DFT results

According to PET-MAD-S 1.6+D3(BJ) (machine-learned potential), SiSn [#186] (at 4 GPa) has a volume per atom of 25.5 Å³/atom.

At the MS2 level, L12 TiIr3 [Pm-3m] shows a DOS within ~0.2 eV of EF of 0.647 states/eV per atom and an average Fermi velocity of 4.851 10⁵ m/s.

At the DFT-r2SCAN level, W₂ZnSi₃ [#99] shows a volume per atom of 13.8 Å³/atom.

According to rev-vdW-DF2, Mg₃PdGa₂Al₃ [#189] has an E_f of -0.33 eV per atom.

At the r2SCAN+rVV10 level, PtSBr₂ [#11] ((100)-plane biaxial strain: -2%) shows a d_max from Pt to its first coordination shell of 2.506 Å and a strain perpendicular to the (100) plane of 2.374 %.

At the SCAN+rVV10 level, Ba₂SrRuO₆ [#148] (remark: not the ground state) shows a calculated band gap of 0.00 eV.

According to DFT-r2SCAN, LiIBr₂ [#194] (under uniaxial strain of -2% in the [11̄00] direction) (remark: doubtful) has an average high-frequency dielectric constant of 4.488 and a zero-frequency electronic refractive index (directional average) of 2.119.

At the DFT-PBEsol level, RbAlPH [#186] shows an E_f of -0.47 eV per atom.

At the DFT (LDA) level, TiMnIrNi [#47] (remark: not the ground state) shows a magnetic moment per atom of 0.82 μ_B/atom.

According to DFT-r2SCAN, Ca4SeTe3 [Cmmm] (-1.5% uniaxial strain along [010]) has a calculated lowest direct bandgap of 1.912 eV.

According to vdW-DF, NiInCu₂ [#119] (remark: doubtful: it relaxed to a cell whose proportions differ from the given one's by over 8%) has an E_f of 0.05 eV per atom.

According to PET-OMat-S (machine-learned potential), LaZnCu4 [F-43m] has a K0 of 90 GPa.